First-principles data

Compound  Space group  Case  Theory  Result
B20 NiSi  -  Pb$_{Ni}$, 25% Pb  vdW-DF-cx  average DOS within approximately ±0.4 eV of the Fermi level 0.505 states/eV per atom
intermetallic ScNiAl  P31m, trigonal  neutral v$_{Sc}$, 27-atom cell, from the pure elements  r²SCAN+rVV10  ΔE$_{f}$ 3.45 eV